First-principles data

| formula | symmetry | functional | theoretical lowest direct G₀W₀ quasiparticle gap including SOC [eV] | theoretical minimum direct gap minus fundamental gap from G0W0 with spin-orbit coupling [eV] |
|---|---|---|---|---|
| chalcopyrite In₀.₅Ga₀.₅P | - | G0W0 from r2SCAN (with r2SCAN's spin-orbit coupling added) | 1.99 | 0.00 |
| PbCa₃Se₃S | Pm3̄m, cubic | G0W0 from r2SCAN (with r2SCAN's spin-orbit coupling added) | 0.71 | 0.00 |
| GaSb₂SeS₃Cl | P2₁/m, monoclinic | G0W0 from r2SCAN (with r2SCAN's spin-orbit coupling added) | 2.60 | 0.18 |
| NbBiO₄ | C2/c, monoclinic | G0W0 from r2SCAN (with r2SCAN's spin-orbit coupling added) | 3.74 | 0.08 |
| AlLuS₃ | P3̄m1, trigonal | G0W0 from r2SCAN (with r2SCAN's spin-orbit coupling added) | 2.84 | 0.00 |
| KLiTlMgSbSe4 | R3m | G0W0 from r2SCAN (with r2SCAN's spin-orbit coupling added) | 1.23 | 0.05 |
| Cd6ZnSb2Te4 | C2 | G0W0 from r2SCAN (with r2SCAN's spin-orbit coupling added) | 0.86 | 0.00 |
| Zn3Sb2As2O6F6 | Fmm2 | G0W0 from r2SCAN (with r2SCAN's spin-orbit coupling added) | 6.08 | 0.00 |
| InHF₂ | Pnma, orthorhombic | G0W0 from r2SCAN (with r2SCAN's spin-orbit coupling added) | 4.70 | 0.00 |
| ScLiGeO₄ | P4₁22, tetragonal | G0W0 from r2SCAN (with r2SCAN's spin-orbit coupling added) | 5.96 | 0.00 |
| Y2Ge2O7 | C2/m | G0W0 from r2SCAN (with r2SCAN's spin-orbit coupling added) | 6.79 | 0.00 |
| Hg₃AsS₄Cl | P6₃mc, hexagonal | G0W0 from r2SCAN (with r2SCAN's spin-orbit coupling added) | 2.98 | 0.47 |
| Cd₅OS₄ | I4̄m2, tetragonal | G0W0 from r2SCAN (with r2SCAN's spin-orbit coupling added) | 1.89 | 0.00 |
| Sr₁₁P₆O₂ | C2, monoclinic | G0W0 from r2SCAN (with r2SCAN's spin-orbit coupling added) | 2.18 | 0.00 |
| HgTiO3 | R-3c | G0W0 from r2SCAN (with r2SCAN's spin-orbit coupling added) | 2.49 | 0.00 |
| BiIn2O3F3 | P21/c | G0W0 from r2SCAN (with r2SCAN's spin-orbit coupling added) | 4.09 | 0.10 |
| GeTeO5 | P21/c | G0W0 from r2SCAN (with r2SCAN's spin-orbit coupling added) | 3.04 | 0.07 |
| Be₃ZnTe₄ | P4̄3m, cubic | G0W0 from r2SCAN (with r2SCAN's spin-orbit coupling added) | 2.88 | 0.00 |
| Hf₃Sc₄S₁₂ | C2/m, monoclinic | G0W0 from r2SCAN (with r2SCAN's spin-orbit coupling added) | 3.00 | 0.53 |
| Sc₂O₂Te | I4/mmm, tetragonal | G0W0 from r2SCAN (with r2SCAN's spin-orbit coupling added) | 2.90 | 1.85 |
| LiMgZnAlS4 | Pc | G0W0 from r2SCAN (with r2SCAN's spin-orbit coupling added) | 5.39 | 0.00 |
| MgHg2ZnSe4 | I-4 | G0W0 from r2SCAN (with r2SCAN's spin-orbit coupling added) | 1.45 | 0.00 |
| W₃Te₂Se₄ | Cmcm, orthorhombic | G0W0 from r2SCAN (with r2SCAN's spin-orbit coupling added) | 1.49 | 0.39 |
| ZnSi₃C₂N₂ | P4̄m2, tetragonal | G0W0 from r2SCAN (with r2SCAN's spin-orbit coupling added) | 3.47 | 0.14 |